clean (110) surface of molybdenum, bis(ethylbenzene)molybdenum adsorbed on a full inhibitor layer of butanethiol (bound by BuSH → C4H9S* + ½ H2; 5.9 per nm²), 1.54 nm² supercell, gas pressure 10 Pa
functional: transition-state theory on optB88-vdW//r²SCAN+rVV10
remark: not checked against measurements; a structure isn't fully relaxed; with estimated vibrations
log10 of the equilibrium fractional coverage by the intact molecule, ignoring reactions (250 °C): -9.2

unsupported 8-cation-layer (110) slab cleaved from ferroelectric o-ZrO2 (Pca21), ε_biaxial = -3%, bare slab, polar axis ∥ [001]
functional: r²SCAN+rVV10
remark: not checked against measurements; it may have no barrier to the lower form; only metastable
surface stress along the cell's 4.93 Å edge (positive if tensile): -3.96 N/m
surface stress perpendicular to the cell's 4.93 Å edge (positive if tensile): 7.24 N/m
magnitude of the shear surface stress along the cell's 4.93 Å edge: 0.51 N/m

Sn in place of one Si atom in the top plane of the Si-terminated C54-TiSi2(111) surface, axes a < b < c
functional: RPBE on rescaled rev-vdW-DF2 geometries
remark: the same calculation in rev-vdW-DF2 missed its lab check on pure metals; the clean surface is partly reconstructed
substitution energy (Sn taken from solid α-Sn, Si returned to solid Si): -0.18 eV
segregation energy (from the like site 4.4 Å deep, negative if this site is favored): -1.62 eV

gaseous IO, name: iodine monoxide
functional: ωB97X-D3(BJ)
Hirshfeld charge on the O atom: -0.23 e
Hirshfeld charge on the I atom: 0.23 e
Hirshfeld spin population on the O atom: 0.67
Hirshfeld spin population on the I atom: 0.33

Ba-Pb compound Ba3Pb5 (Cmcm), at the r2SCAN equilibrium geometry, lattice constants ordered b < a < c
functional: r²SCAN + spin-orbit coupling
ballistic conductance per area (across the (001) plane): 0.135 ×10¹⁵ S/m²
ballistic conductance per area (across the (100) plane): 0.129 ×10¹⁵ S/m²
ballistic conductance per area (across the (010) plane): 0.152 ×10¹⁵ S/m²
ballistic conductance per area (across the (110) plane): 0.150 ×10¹⁵ S/m²
ballistic conductance per area (across the (101) plane): 0.127 ×10¹⁵ S/m²
ballistic conductance per area (across the (011) plane): 0.152 ×10¹⁵ S/m²

(101) surface of α-cristobalite SiO2 bearing 2.4 trimethylsiloxy and 2.4 OH groups per square nanometer, Hf atom (bonded to 4 Br, and to O of the surface) of intact adsorbed HfBr4, coverage = 0.61/nm2
functional: r²SCAN ΔSCF on r²SCAN+rVV10 geometries
remark: not checked against measurements; one of several forms of this termination; less sure for a transition metal in a compound
core-level Hf 4f7/2 binding-energy shift (relative to Hf bonded to 4 Br in gaseous HfBr4): -1.42 eV
initial-state part of the Hf 4f7/2 shift (relative to Hf bonded to 4 Br in gaseous HfBr4): -0.54 eV
final-state (screening) part of the Hf 4f7/2 shift (relative to Hf bonded to 4 Br in gaseous HfBr4): -0.88 eV

sapphire (aluminium oxide), pair made of a carbon atom occupying an aluminum lattice site and a nitrogen atom occupying an oxygen lattice site, C1-symmetric defect with net charge -2
functional: HSE06 at r²SCAN's lattice
bond length C-N (at the defect): 1.210 Å

isolated system of one neutral palladium atom and one neutral lutetium atom, most stable electronic state found, E = 0 for the dissociated atoms
functional: scalar-relativistic r²SCAN
remark: not checked against measurements
interaction energy (0.8 Å apart): 622.9 eV
interaction energy (0.9 Å apart): 364.9 eV
interaction energy (1 Å apart): 217.8 eV
interaction energy (1.1 Å apart): 132.2 eV
interaction energy (1.2 Å apart): 80.81 eV
interaction energy (1.3 Å apart): 49.14 eV

conversion of RhCl3* + SiH3* to RhCl2* + SiH3Cl* on the Si-terminated (011) slab of RhSi in the MnP structure (unit cell with b < a < c)
functional: optB88-vdW//rev-vdW-DF2
remark: this method puts whole depositions too far uphill
reaction energy (each species adsorbed separately): 0.30 eV

OH⁻-induced splitting of GeHF2-SiH3 (SiGe model cluster) at its Ge–Si bond under aqueous conditions, 3 additional explicit H₂O, etchant at 1 mol L⁻¹, associative reaction path
functional: ωB97M-V/SMD//B3LYP-D4
remark: this method missed its lab check
electronic energy of the reactant complex relative to the separated reactants: -27.6 kJ/mol
electronic energy of the first intermediate relative to the separated reactants (adduct): -123.8 kJ/mol
electronic energy of the second intermediate relative to the separated reactants (with the bond broken and a new group on the center): 20.5 kJ/mol
electronic energy of the third transition state relative to the separated reactants (H transfer): 27.2 kJ/mol
electronic energy of the product complex relative to the separated reactants: -147.5 kJ/mol

cubic indium sesquioxide, chromium atom occupying an indium lattice site, lowest-energy configuration for each charge state
functional: r2SCAN
remark: not checked against measurements
relaxation volume (charge +2, Fermi level at the valence band top): -6.9 Å³
relaxation volume (charge +2, Fermi level at the conduction band bottom): 3.9 Å³

wurtzite Al0.75Sc0.25N with Be on 18.8% of the cation sites and compensating vacancies on 6.25% of the N sites, unstressed, disorder represented by a single Al27Sc12Be9N45 quasirandom cell
functional: r2SCAN
remark: not checked against measurements
lattice constant a: 3.245 Å
lattice constant c: 4.822 Å

adsorbed Rh3 cluster on the basal plane of monolayer 1T-PtSe2, lowest-energy structure found, unreacted with the surface
functional: rev-vdW-DF2
remark: the same calculation in r2SCAN+rVV10 missed its lab check; rests on an intact structure that is metastable against reacting with the surface; the flat form isn't level
binding energy per atom against isolated adatoms (positive if bound): 0.43 eV
energy per atom relative to the bulk metal: 2.30 eV
binding energy per atom against free atoms (positive if bound): 3.81 eV

Si(111) surface with each topmost Si atom bonded to one H atom, etch step (*Si)SiCl3 + H2O(g) → *SiH + SiCl3(OH)(g) (H2O breaking the last Si-Si back bond), lateral cell size: 1.15 nm²
functional: transition-state theory on HSE06-D3(BJ)//r²SCAN+rVV10 with a ωB97M-V cluster correction
remark: r2SCAN+rVV10 missed its lab check on barriers
log10 of the rate of crossing the barrier in s⁻¹ (from the gas at 1 Torr, per free site, 25 °C): -26.4
log10 of the rate of crossing the barrier in s⁻¹ (from the gas at 1 Torr, per free site, 250 °C): -14.1
log10 of the rate of crossing the barrier in s⁻¹ (from the gas at 1 Torr, per free site, 600 °C): -7.4
log10 of the rate constant of crossing the barrier in s⁻¹ (from the adsorbed state, 25 °C): -20.7
log10 of the rate constant of crossing the barrier in s⁻¹ (from the adsorbed state, 250 °C): -7.5

monoclinic hafnium dioxide, pair made of a nitrogen interstitial defect and a nitrogen interstitial defect, lowest-energy configuration for each charge state
functional: r2SCAN
remark: not checked against measurements
lowest principal value of the elastic dipole (positive if it expands the crystal) (charge 0): 10.1 eV
middle principal value of the elastic dipole (positive if it expands the crystal) (charge 0): 14.6 eV
highest principal value of the elastic dipole (positive if it expands the crystal) (charge 0): 18.8 eV

clean (110) surface of tungsten, reaction [C4H10O3Si]H* + MoCl5 → [C4H10O3Si]MoCl4* + HCl at a full inhibitor layer of butyltrihydroxysilane (bound by Si(nBu)(OH)3 → SiC4H11O3* + ½ H2; 5.4 per nm²), 1.48 nm² periodic slab model
functional: optB88-vdW//r²SCAN+rVV10
remark: not checked against measurements; from a constrained structure, not a true saddle
transition-state energy (relative to the separated reactants): 0.69 eV

gaseous ZrCpMe3, name: (cyclopentadienyl)trimethylzirconium
functional: ωB97X-D3(BJ)
zero-point energy: 5.101 eV

zinc-blende SiGe (F-43m), Cd on Si's site, an ordered alloy, charge -2, atom: Si with 4 Ge at 2.37 to 2.41 Å, 3.9 Å from the defect
functional: r²SCAN ΔSCF
remark: such values missed their lab check; one k-point can split like atoms by about 0.3 eV; the frozen core may make Si's shifts 10 to 20% too large
core-level Si 2p binding-energy shift (relative to the perfect crystal): -0.57 eV
initial-state part of the Si 2p shift (relative to the perfect crystal): -0.57 eV
final-state (screening) part of the Si 2p shift (relative to the perfect crystal): 0.00 eV

3R-molybdenum(IV) sulfide, nitrogen atom occupying a sulfur lattice site, site 3a, first coordination shell 3 × Mo, average site–Mo distance 2.40 Å
functional: r²SCAN+rVV10 with HSE06 band edges
remark: this method missed its lab check
highest stable charge: 0.00 e
lowest stable charge: -1 e

am-InGaZnO4, O atom (bonded to 1 In, 1 Ga and 2 Zn; 2.77 Å from the defect) at an O vacancy holding one H (charge +1; as H on metal; the missing O was bonded to 1 In, 1 Ga and 2 Zn; nearest metals Ga at 1.9 Å, In at 2.3 Å, Zn at 2.6 Å, Zn at 3.1 Å and In at 3.6 Å)
functional: HSE06 on r²SCAN geometries
remark: such values missed their lab check; a learned potential made the glass; includes a lasting rearrangement of the glass
quadrupole coupling C_Q of ¹⁷O: -2.66 MHz

TaP (I41md), free-standing 1.09 nm thick (112) film, 10 atomic layers, unlike faces with the top one Ta-terminated, 300 K, current along [1-10]
functional: PBEsol + non-self-consistent spin-orbit coupling on rescaled r²SCAN geometries
remark: not checked against measurements; functionals differ widely on its moments
ballistic conductance per width (Fermi level shifted by -0.2 eV): 3.11 G₀/nm
ballistic conductance per width (Fermi level shifted by -0.1 eV): 3.47 G₀/nm
ballistic conductance per width (Fermi level shifted by +0.1 eV): 3.05 G₀/nm
ballistic conductance per width (Fermi level shifted by +0.2 eV): 2.69 G₀/nm

platinum (Fm-3m), decohesion between adjacent (110) planes, cleaved between atomic layers spaced 1.39 Å apart
functional: r2SCAN
remark: a lower, probably false magnetic state was set aside
rigid separation energy (at a rigid opening of 1.4 Å): 3.098 J/m²
rigid separation energy (at a rigid opening of 1.9 Å): 3.771 J/m²
rigid separation energy (at a rigid opening of 2.6 Å): 4.230 J/m²
rigid separation energy (at a rigid opening of 3.6 Å): 4.458 J/m²
rigid separation energy (rigidly separated, far apart): 4.514 J/m²

an isolated pair of neutral C and Ge atoms, lowest electronic state found, head-on collision, by centre-of-mass energy
functional: scalar-relativistic Hartree-Fock
remark: not checked against measurements
distance of closest approach (at 1 eV): 1.443 Å
distance of closest approach (at 3 eV): 1.383 Å
distance of closest approach (at 10 eV): 1.224 Å
distance of closest approach (at 30 eV): 1.013 Å
distance of closest approach (at 100 eV): 0.753 Å
distance of closest approach (at 300 eV): 0.547 Å

the gas-phase ligand exchange Cu(acac)2 + AlH(CH3)2 → CuH(acac) + Al(acac)(CH3)2, acac: acetylacetonate
functional: PBE0-D3(BJ)//ωB97X-D3(BJ)
remark: not checked against measurements
transition-state enthalpy at 298 K (relative to the separated reactants, doublet path, step 2 of 2): -113.7 kJ/mol

gaseous SiFBrI2, name: bromofluorodiiodosilane
functional: ωB97M-V//ωB97X-D3(BJ)
vertical ionization energy: 9.84 eV
adiabatic ionization energy: 9.55 eV

O at the Σ5 CSL twist boundary on the (001) plane of fcc Cu, interstitial solute, N/A = 1.56 nm⁻²
functional: r²SCAN + Landauer transport
remark: this method missed its lab check on pure metals' clean boundaries; may not be converged
specific resistance added to the clean boundary's: 0.131 fΩ m²
specific resistance: 0.289 fΩ m²
mean electron reflection probability: 24.2 %
Landauer conductance per area: 0.8387 ×10¹⁵ S/m²

amorphous phase of In-Ga-Zn-O with 5:1:6 cation stoichiometry, O atom (neighbours Zn at 1.96 Å (which has 5 O), Zn at 2.05 Å (4 O), In at 2.16 Å (6 O), In at 2.24 Å (5 O)), quenched structure 1, no defects
functional: LAK ΔSCF on r²SCAN geometries
remark: not checked against measurements; a learned potential made the glass
core-level O 1s binding-energy shift (relative to its element's mean in the defect-free film): -0.19 eV

one H atom captured in an O vacancy in a-InGaZnO_x (In:Ga:Zn = 4:1:1), average over sites
functional: r2SCAN
remark: a learned potential made the glass; not checked against measurements; in r2SCAN it would probably ionise first at some sites
lowest single-hop barrier (charge +1, from H on metal to a hydroxyl): 1.16 eV
lowest single-hop barrier (charge +1, H moves among the metals): 1.55 eV

gas-phase dissociation Si(NMe2)3 → Si(NMe2)2 + NMe2
functional: PBE0-D3(BJ)//ωB97X-D3(BJ)
remark: not checked against measurements
bond dissociation energy at 0 K: 2.04 eV

N-doped amorphous In-Zn-O (one N_O, In:Zn = 1:1), O site originally coordinated by Zn (1.95 Å) and two In (2.05 and 2.11 Å)
functional: HISS
remark: a learned potential made the glass; not checked against measurements, and a related check on crystals missed; a single hole may be bound too weakly; one site in one model
transition level below conduction band (+1/0): 0.38 eV
transition level below conduction band (0/-1): 0.70 eV
transition level above valence band (+1/0): 2.60 eV
transition level above valence band (0/-1): 2.27 eV

amorphous Ga-Zn oxide (Ga:Zn = 1:5), Ga atom (bonded to 4 O; 3.73 Å from the defect) at interstitial H (charge -1; as a hydroxyl; nearest metals Ga at 2.4 Å, Zn at 2.5 Å, Zn at 2.5 Å, Zn at 2.6 Å and Zn at 3.0 Å)
functional: r2SCAN
remark: not checked against measurements; a learned potential made the glass; it may ionize in a larger cell; metals trap two of the electrons, and in HSE06 such forms are almost never as stable as charge +1; includes a lasting rearrangement of the glass; without the cell's charged background, about 0.2 eV higher per unit of positive charge; with the core hole its sign may differ
initial-state Ga 1s binding-energy shift (relative to its element's mean in the defect-free film): -0.30 eV
initial-state Ga 1s binding-energy shift (relative to the same atom without the defect): -0.06 eV

loss of F⁻ from gaseous SFBr⁻ to give SBr
functional: ωB97M-V//ωB97X-D3(BJ)
remark: not checked against measurements
dissociation energy at 0 K: 2.03 eV